Calculated properties

orthorhombic ZrP3 (Pnma) by r2SCAN -> total magnetic moment per atom 0.00 Bohr magnetons per atom
tetragonal CuAl4 (P4/mcc) by PBE -> total magnetic moment per atom 0.00 Bohr magnetons per atom
cubic Sr2PtAs (Fm-3m) by r2SCAN -> total magnetic moment per atom 0.00 Bohr magnetons per atom
monoclinic Sn3O4 (C2/c) by r2SCAN -> total magnetic moment per atom 0.00 Bohr magnetons per atom
MgRh2Al (P4/mmm) by r2SCAN -> total magnetic moment per atom 0.00 Bohr magnetons per atom
CaMg3CdB (P-3m1) by r2SCAN -> total magnetic moment per atom 0.00 Bohr magnetons per atom
tetragonal Ra2PbO4 (I4/mmm) by HSE06 -> total magnetic moment per atom 0.00 Bohr magnetons per atom
trigonal Mg2ZnAs2 (P3m1) by r2SCAN -> total magnetic moment per atom 0.00 Bohr magnetons per atom